First-principles data

| crystal | symmetry | theory | E_f [eV atom⁻¹] |
|---|---|---|---|
| Zn4LaCa2Si4 | Immm | r²SCAN | -0.50 |